Calculations on ruthenium tetraphosphide in C2/c (temperature: 600, bands: hse06, carriers: holes, doping: 19) with phonons at Γ and the response to a field (r2SCAN) yield a total (electronic + ionic) dielectric constant passed to AMSET of 19.4 and an effective polar-mode energy Epo of 36 meV.
With phonons at Γ and the response to a field (r2SCAN), we obtain for perovskite lanthanum tungsten nitride (temperature: 600, bands: hse06, carriers: holes, doping: 19) a total (electronic + ionic) dielectric constant passed to AMSET of 73.5 and an effective polar-mode energy Epo of 67 meV.
Calculations on Zn11SiSb9As in P1 (temperature: 600, bands: hse06, carriers: holes, doping: 19) with phonons at Γ and the response to a field (r2SCAN) yield a total (electronic + ionic) dielectric constant passed to AMSET of 32.5 and an effective polar-mode energy Epo of 14 meV.
With phonons at Γ and the response to a field (r2SCAN+rVV10), we obtain for Sn2PbGeTe4 in Cm a total (electronic + ionic) dielectric constant passed to AMSET of 136.7 and an effective polar-mode energy Epo of 15 meV.